First-principles data

[time-dependent r2SCAN] MoRe3B4 in P3m1: main EELS peak energy (TDDFT) = 27.1 eV